Calculations on PtLi₂ (P6/mmm, No. 191) with hybrid DFT (HSE06) (remark: not checked against measurements; the lattice has imaginary phonons at 295 K in one or more functionals) yield a ρλ along the a axis at constant λ of 25.6 ×10⁻¹⁶ Ω m², a ρ₀λ product along c (constant mean free path approximation) of 6.80 ×10⁻¹⁶ Ω m² and a ρλ averaged over directions at constant λ of 13.3 ×10⁻¹⁶ Ω m².

Calculations on an ordered monolayer of the thiol C2H6S (R-SH → RS* + ½ H2, R = ethyl) on unmodified cobalt (0001) (5.44 molecules per nm², 2 per cell) with rev-vdW-DF2 (remark: not checked against measurements; uncertain by about 0.2 μB) yield a change in spin moment of the ferromagnetic slab upon adsorption of -0.5 μB per molecule.